First-principles data

- α-cristobalite SiO2(101) with 4.9 single silanols per nm², O atom (in C7H5O2Ru; bonded to C; one of 2 alike) of the adsorbed product of the step O-H* + RuCpEt(CO)2 → O-Ru(C5H5)(CO)2* + C2H6, coverage 0.61 per nm²: PBEsol ΔSCF on r2SCAN+rVV10 geometries (remark: its lab check passed, but had no case like this; the product may have lower forms) O 1s XPS binding energy referred to the vacuum level of the surface before adsorption and calibrated to a single measured peak 539.48 eV, ΔEB(O 1s) relative to the substrate line 1.54 eV
- hydroxylated monoclinic HfO2(-111), with 2.3 terminal OH and 2.3 bridging OH per nm², surface O atom (bonded to 3 Hf, and to Si of the adsorbate; 1.0 Å below the adsorbate-free surface's top heavy atom) beside intact adsorbed Si(nPr)(OMe)3, coverage 0.76 per nm²: r2SCAN ΔSCF on r2SCAN+rVV10 geometries (remark: its lab check passed, but had no case like this) O 1s XPS binding energy referred to the vacuum level of the surface before adsorption and calibrated to a single measured peak 535.95 eV, ΔEB(O 1s) relative to the substrate line 0.74 eV, initial-state contribution to the O 1s core-level shift relative to the substrate peak 0.33 eV, relaxation contribution to the O 1s chemical shift with respect to the substrate peak 0.41 eV
- clean α-Al₂O₃(0001) slab, surface O atom (bonded to 3 Al, and to Hf of the adsorbate; 0.2 Å below the adsorbate-free surface's top heavy atom; one of 2 alike) beside the adsorbed product of the step HfCl3* → HfCl2* + Cl* (earlier: HfCl4 dissociates at its bond to Cl), at a coverage of 0.73/nm²: HSE06 ΔSCF on r2SCAN+rVV10 geometries (remark: its lab check passed, but had no case like this; the product may have lower forms) O 1s XPS binding energy referred to the vacuum level of the surface before adsorption and calibrated to a single measured peak 536.25 eV, ΔEB(O 1s) relative to the substrate line 1.02 eV